DFT results

Compound  Case  Method  Remark  Ground-state partial charge on Al from Bader analysis [e]  Q_Bader of Al (final state, incl. core-hole charge) [e]
clean a-Al2O3 slab  surface Al atom (bonded to 4 O; 2.4 Å below the adsorbate-free surface's top heavy atom) beside reacted SiCl4 (split into Cl2Si (on O) and 2 × Cl (on Al)), at a coverage of 0.90/nm²  r2SCAN on r2SCAN+rVV10 geometries  one small patch, and a learned potential made the glass; other products may be lower  2.48  2.94
clean AlN(10-10)  surface Al atom (bonded to 3 N, and to C of the adsorbate; 0.1 Å below the adsorbate-free surface's top heavy atom) beside reacted SiMe4 (split into C3H9Si (on Al and N) and CH3 (on Al)), at a coverage of 1.08/nm²  r2SCAN on r2SCAN+rVV10 geometries  other products may be lower  2.38  2.62